First-principles data

compound; symmetry; system; method; remark; result
V_O defect in the interface region of a-ZrO2 on a-Al2O3; -; 0.6 Å into the amorphous ZrO2 from interface 1, total charge 0, reaction: the O vacancy + H2 → 2 H on its cations; r2SCAN + transition-state theory with a kT/h prefactor; "one path at one site in one model; the H2 is bound to the site; an end point may not be fully relaxed; more than one step, with one saddle converged; not checked against measurements"; "log10 of the zero-point-corrected reverse rate per second (at 125 °C) -0.9; log10 of the zero-point-corrected reverse rate per second (at 400 °C) 5.0"
Si3N4 (amorphous, 4.3 NH2 + 4.3 NH per nm²); -; "F atom (in a molecule with no bond to the surface; bonded to C; one of 6 alike) of intact adsorbed hexafluoroacetylacetone (enol), coverage 0.86 per nm²"; r2SCAN ΔSCF on r2SCAN+rVV10 geometries; "not checked against measurements; one small patch, and a learned potential made the glass; the surface is metastable, as it has a lower form; at best metastable, as a reacted form is lower"; initial-state part of the F 1s shift (relative to F bonded to C in gaseous Hhfac, a mean over 6 such atoms) -0.49 eV
a perfect crystal of fcc Cu; -; pulled normal to (001) at 0 K with the lateral lattice held and no shear, in its smallest cell, which allows no slip; r²SCAN; -; mean lateral stress (at the highest normal stress, tension positive) 14.9 GPa
a-Ga2O3; -; "O atom (neighbours Ga at 1.81 Å (which has 4 O), Ga at 1.85 Å (5 O), Ga at 1.96 Å (3 O); 2.5 Å from the defect) at an O vacancy (charge 0; the missing O was bonded to 2 Ga; nearest metals Ga at 1.4 Å, Ga at 1.6 Å, Ga at 2.7 Å, Ga at 3.6 Å and Ga at 3.6 Å)"; LAK ΔSCF on r2SCAN geometries; "not checked against measurements; a learned potential made the glass"; core-level O 1s binding-energy shift (relative to its element's mean in the defect-free film) 0.36 eV
mixed OH- and H-terminated Ge(100)-(2×1), one of each on every dimer, OH all on one side of the dimer row; -; "reaction O-H* + Si2Cl6 → O-Si(SiCl3)Cl2* + HCl (first ligand exchange; SiCl3 = trichlorosilyl), 1.28 nm² cell"; ωB97M-V//r2SCAN+rVV10; not checked against measurements; "adsorption energy before reaction (negative if bound) -0.91 eV; reaction energy (from the separated reactants to the separated products) -0.75 eV; reaction energy (from the separated reactants to the adsorbed products, before desorption) -1.07 eV; desorption energy of the gaseous product 0.32 eV"
monoclinic ZrO2; P2_1/c, #14; Cu_Zr, net spin 1 μB at charge 0 and 0 μB at charge -1; HSE06; "the spin is unsure; a lower electronic state was found; the host also self-traps holes; from an extrapolated curve; such barriers missed their lab check, and real ones can be far lower"; "classical capture barrier from the configuration-coordinate curves (hole capture at charge -1) 0.01 eV; Marcus capture barrier (hole capture at charge -1) 0.02 eV"
SiF3I* → SiF3* + I* on the Si-terminated Mo5Si3(110) surface; -; -; optB88-vdW//rev-vdW-DF2; not checked against measurements; reaction energy (each species adsorbed separately) -1.87 eV
c-BN; -; Be_B–Be_B pair, charge -1, spin 1/2, about C2v symmetry, nucleus: B with 4 N at 1.55 to 1.58 Å, 3.96 Å from the atom with the most spin, mean of 2 alike; HSE06; in a test radical the isotropic part was over 25% off the all-electron value; "isotropic ¹¹B hyperfine coupling a -1.38 MHz; axial ¹¹B hyperfine coupling b (A∥ = a + 2b) 1.57 MHz"
C-type Sc2O3; -; Co_i; DD-RSH-CAM; "a lower state may be missing; less sure for a partly filled d or f shell; a charge may not be stable; the host's gap may be too wide; this method missed its lab check"; "transition level above valence band (-2/-3) 7.26 eV; transition level below conduction band (-2/-3) 0.02 eV"
O interstitial near where Al2O3 meets the (0001) face of GaN; -; 3.8 Å into the amorphous Al2O3 from interface 1, the Ga face, (0001), of GaN against Al2O3, bonded to 2 Al + 1 O at charge 0, bonded to 3 Al at charge -2; r²SCAN; "one site in one model; a metastable level in HSE06; the same calculation in HSE06 missed its lab check"; "transition level above valence band of GaN (0/-1) 0.57 eV; transition level above valence band of GaN (-1/-2) 0.45 eV"
zircon-type HfSiO4; -; Al_Si–Si_Hf pair, in its lowest form at each charge; r²SCAN; "the pair may not be bound; not checked against measurements"; "lowest principal value of the elastic dipole (positive if it expands the crystal) (charge -3, Fermi level at the valence band top) 20.1 eV; middle principal value of the elastic dipole (positive if it expands the crystal) (charge -3, Fermi level at the valence band top) 24.1 eV; highest principal value of the elastic dipole (positive if it expands the crystal) (charge -3, Fermi level at the valence band top) 34.2 eV"
amorphous In-Ga-Zn-O (In:Ga:Zn = 2:1:3); -; "Zn atom (bonded to 4 O; 3.91 Å from the defect) at an O vacancy (charge 0; the missing O was bonded to 3 In and 1 Zn; nearest metals In at 1.9 Å, Zn at 2.3 Å, In at 2.4 Å, In at 2.5 Å and Zn at 2.8 Å)"; r²SCAN; "not checked against measurements; a learned potential made the glass; it may ionize in a larger cell; with the core hole its sign may differ"; "initial-state Zn 1s binding-energy shift (relative to its element's mean in the defect-free film) -0.13 eV; initial-state Zn 1s binding-energy shift (relative to the same atom without the defect) -0.03 eV"